First-principles data

With r2SCAN+rVV10, we obtain for a free-standing (112) slab of tetragonal (P42/nmc) Hf0.5Zr0.5O2 with 8 cation layers (indices based on a 3.6 × 3.6 × 5.2 Å unit cell, layered Hf/Zr ordering, 2 adsorbed H2O per face, 37 Å² surface cell) (remark: this method missed its lab check; it may have no barrier to the lower form; only metastable) a surface energy per unit area (mean of both faces, relative to the crystal and free H2O at 0 K) of 0.30 J/m^2.